Simulation summary

Within r²SCAN, orthorhombic Eu3Au (space group Pnma) is found to have an E_form of -0.49 eV atom⁻¹.
Within r²SCAN+U, layered lithium chromite is found to have an E_form of -2.41 eV atom⁻¹.
Within r²SCAN+rVV10, monoclinic Hg24Cd7MnSe32 (space group Cm) is found to have an E_form of -0.35 eV atom⁻¹.
Within r²SCAN0, triclinic Sr16GeSi7O32 (space group P1) is found to have an E_form of -3.26 eV atom⁻¹.
Within r²SCAN+rVV10, tetragonal TiGeO4 (space group P-42_1m) is found to have an E_form of -2.60 eV atom⁻¹.
Within r²SCAN, orthorhombic BaSi2O2N2 (space group Pbcn) is found to have an E_form of -2.29 eV atom⁻¹.
Within r²SCAN+rVV10, trigonal PtAgBi2 (space group P-3m1) is found to have an E_form of -0.14 eV atom⁻¹.
monoclinic PdAu2Ga3 (space group P2_1/m) was studied in r²SCAN, where its E_form equals -0.34 eV atom⁻¹.
cubic TaRh7 (space group Fm-3m) was studied in r²SCAN, where its E_form equals -0.29 eV atom⁻¹.
cubic MoGe (space group P2_13) was studied in r²SCAN+rVV10, where its E_form equals -0.10 eV atom⁻¹.
Within r²SCAN, orthorhombic calcium thioaluminate (space group Fddd) is found to have an E_form of -1.64 eV atom⁻¹.
2H-BaCoO3 (space group P63/mmc) was studied in r²SCAN, where its E_form equals -2.05 eV atom⁻¹.
hexagonal ErCuGe (space group P6_3mc) was studied in r²SCAN, where its E_form equals -0.77 eV atom⁻¹.
VSi (space group Fm-3m) (no spin) was studied in r²SCAN, where its E_form equals 0.03 eV atom⁻¹.
Cs8Hf4Se11 (space group C2) (no spin) was studied in r²SCAN+rVV10, where its E_form equals -1.51 eV atom⁻¹.
Within r²SCAN, triclinic Hg16Cd15PdO16Se16 (space group P1) is found to have an E_form of -0.59 eV atom⁻¹.